DFT results

Q: What does r²SCAN give for Chevrel-phase Mo6YS8?
A: The volume is 18 Å³/atom.

Q: What does r²SCAN+rVV10 give for monoclinic BeN3Br in P21/c, #14?
A: The volume is 16 Å³/atom.

Task: estimate the r²SCAN with independent particles and HSE06's gap result for hexagonal rubidium telluride (Rb2Te) in P63/mmc, #194.
Answer: electronic permittivity by independent particles 4.17, spread of the onset of absorption between polarisations 0.51 eV, limiting solar efficiency of a film 500 nm thick 12.2 % and absorption coefficient at 589 nm 0.00 per μm

Q: What does r²SCAN+rVV10 give for monoclinic sodium beryllium phosphate (NaBePO4) in Pc, #7?
A: The net moment is 0.0 μB/atom.